Simulation summary

[r2SCAN on HSE06 geometries] wurtzite AlN [P63mc], C on N's site next to C on N's site, charge +1, spin 1/2, about Cs symmetry, nucleus: Al with 3 N at 1.86 to 1.91 Å and 1 C at 2.16 Å, 2.16 Å from the atom with the most spin, mean of 2 alike (remark: this charge is never the stable one): ²⁷Al CQ = 7.68 MHz, Voronoi spin population of the atom = 0.054 electrons
[HSE06] sapphire (aluminium oxide), Ir_Al, charge -2, spin 1, about C3 symmetry, nucleus: Al with 6 O at 1.78 to 2.00 Å, 3.63 Å from the atom with the most spin, mean of 3 alike (remark: this charge is never the stable one): ²⁷Al CQ = -6.81 MHz, asymmetry parameter of the electric-field-gradient (EFG) tensor = 0.38, Voronoi spin population of the atom = 0.002 electrons, p-orbital spin population in the atom's PAW sphere = 0.001 electrons, Nd↑ − Nd↓ in the atom's PAW sphere = 0.001 electrons